Simulation summary

r2SCAN gives Pd<sub>4</sub>Zn<sub>3</sub>Si [I4/mmm, #139] a PDOS(E<sub>F</sub>) of palladium 4d orbitals per eV per atom of Pd of 0.27, a PDOS(E<sub>F</sub>) of zinc 3d orbitals per eV per atom of Zn of 0.007 and a PDOS(E<sub>F</sub>) of silicon 3p orbitals per eV per atom of Si of 0.52. r2SCAN predicts that Sc<sub>8</sub>Ru<sub>2</sub>Ga [Imm2, #44] has a reflectivity for light of wavelength 450 nm of 51 %, a reflectivity for light of wavelength 550 nm of 52 %, a reflectivity for light of wavelength 633 nm of 52 % and a reflectivity for light of wavelength 650 nm of 52 %. r2SCAN predicts that Cu2In3 [P-3m1] has a nearest-neighbour Cu–In distance of 2.71 Å. r2SCAN predicts that Sr<sub>2</sub>Pt<sub>6</sub>GeAs [C2/m, #12] has an imaginary part of the interband dielectric function at 3 eV of 13 and an imaginary part of the interband dielectric function at 5 eV of 4.8. r2SCAN predicts that NaTlHgF<sub>6</sub> [P4<sub>2</sub>nm, #102] has a mean Bader atomic volume of sodium of 8.2 Å^3, a mean Bader atomic volume of thallium of 15.4 Å^3, a mean Bader atomic volume of mercury of 18.8 Å^3 and a mean Bader atomic volume of fluorine of 16.5 Å^3. r2SCAN + spin-orbit coupling predicts that YHTe [P-6m2, #187] has a valence-band spin-splitting energy of 0.00 meV, a conduction-band spin splitting of 3 meV and a conduction-band spin-splitting constant α of 0.11 eV Å. r2SCAN gives SrCuIn<sub>4</sub> [Cmcm, #63] an average volume per atom of 24.3 A^3/atom. r2SCAN predicts that Hf6CrSb2 [P-62m] has an occupation n_5d per Hf atom of 3.1, an occupied Hf 5d band centre relative to E<sub>F</sub> of -1.91 eV, an occupation n_3d per Cr atom of 5.1, an occupied Cr 3d band centre relative to E<sub>F</sub> of -1.94 eV, an occupation n_5s per Sb atom of 1.4 and an occupied Sb 5s band centre relative to E<sub>F</sub> of -10.60 eV. r2SCAN predicts that Sr<sub>4</sub>Sn<sub>5</sub>Si<sub>2</sub> [P2/m, #10] has an average partial charge on strontium by Bader partitioning of 1.36 e, an average partial charge on tin by Bader partitioning of -0.74 e and an average partial charge on silicon by Bader partitioning of -0.87 e. r2SCAN+rVV10 gives SnCl2F2 [P-1] a principal EFG component V<sub>zz</sub> at the Sn site of 12.3 ×10²¹ V/m² and an asymmetry parameter of the electric field gradient at Sn of 0.96. r2SCAN + spin-orbit coupling gives TlScGeBr6 [P312] a valence-band spin-splitting energy of 42 meV, a coefficient α of the SOC-induced valence-band spin splitting of 0.28 eV Å and a conduction-band spin splitting of 49 meV. r2SCAN gives metavariscite (AlPO<sub>4</sub>·2H<sub>2</sub>O) an enthalpy of formation of -1.97 eV per atom. Experimentally, AlPO4(H2O)2 (orthorhombic, Pbca) has a formation enthalpy of -2353 kJ/mol (298.15 K). r2SCAN predicts that NbCuSi<sub>2</sub> [P4/nmm, #129] has a density of states at the Fermi energy of 0.15 per eV per atom. r2SCAN predicts that AgPu(PO<sub>4</sub>)<sub>2</sub> [P-1, #2] has an enthalpy of formation of -2.30 eV per atom. r2SCAN predicts that Cu<sub>5</sub>Si<sub>2</sub>S<sub>7</sub> [C2, #5] has a bulk resistivity times mean free path along the axis where the product is largest of 67.3 ×10⁻¹⁶ Ω m². r2SCAN gives ZrV [P4/nmm, #129] a principal EFG component V<sub>zz</sub> at the Zr site of -2.44 ×10²¹ V/m², an asymmetry parameter of the electric field gradient at Zr of 0.00, a Zr quadrupolar coupling magnitude of 10.4 MHz, a Zr NQR frequency ν<sub>NQR</sub> (highest line) of 3.12 MHz, a principal EFG component V<sub>zz</sub> at the V site of 1.21 ×10²¹ V/m² and an asymmetry parameter of the electric field gradient at V of 0.00. r2SCAN gives Ni<sub>9</sub>Ga<sub>2</sub>Al [P4/mmm, #123] an imaginary part of the interband dielectric function at 3 eV of 9.3 and an imaginary part of the interband dielectric function at 5 eV of 7.4. r2SCAN gives SrW<sub>6</sub>S<sub>8</sub> [R-3, #148] a density of states at the Fermi energy of 0.60 per eV per atom. r2SCAN gives Ti<sub>3</sub>Ta<sub>2</sub>Nb<sub>2</sub> [C2/m, #12] an enthalpy of formation of 0.05 eV per atom. r2SCAN predicts that Nb<sub>3</sub>Ni<sub>3</sub>Rh<sub>2</sub> [Pmmm, #47] has a bulk resistivity times mean free path along the axis where the product is largest of 12.3 ×10⁻¹⁶ Ω m². r2SCAN predicts that SrMg2Au4Al [R-3m] has a principal EFG component V<sub>zz</sub> at the Sr site of -0.02 ×10²¹ V/m², a principal EFG component V<sub>zz</sub> at the Mg site of 1.07 ×10²¹ V/m², an asymmetry parameter of the electric field gradient at Mg of 0.00, a Mg quadrupolar coupling magnitude of 5.14 MHz, a Mg NQR frequency ν<sub>NQR</sub> (highest line) of 1.54 MHz and a principal EFG component V<sub>zz</sub> at the Al site of 0.52 ×10²¹ V/m². r2SCAN predicts that Mg<sub>2</sub>Pt<sub>3</sub>CuSi<sub>4</sub> [P-4m2, #115] has an imaginary part of the interband dielectric function at 3 eV of 6.5 and an imaginary part of the interband dielectric function at 5 eV of 9.0. r2SCAN predicts that LaAl3(BO3)4 [R32] has an elastic stiffness constant C<sub>11</sub> of 391 GPa, an elastic stiffness constant C<sub>12</sub> of 203 GPa, an elastic stiffness constant C<sub>13</sub> of 105 GPa, an elastic stiffness constant C<sub>33</sub> of 244 GPa, an elastic stiffness constant C<sub>44</sub> of 74.1 GPa and an elastic stiffness constant C<sub>14</sub> of 19.4 GPa. r2SCAN gives YMgInSn [Pmmm, #47] a PDOS(E<sub>F</sub>) of yttrium 4d orbitals per eV per atom of Y of 0.65, a PDOS(E<sub>F</sub>) of indium 5s orbitals per eV per atom of In of 0.092, a PDOS(E<sub>F</sub>) of indium 5p orbitals per eV per atom of In of 0.35, a PDOS(E<sub>F</sub>) of tin 5s orbitals per eV per atom of Sn of 0.078 and a PDOS(E<sub>F</sub>) of tin 5p orbitals per eV per atom of Sn of 0.29.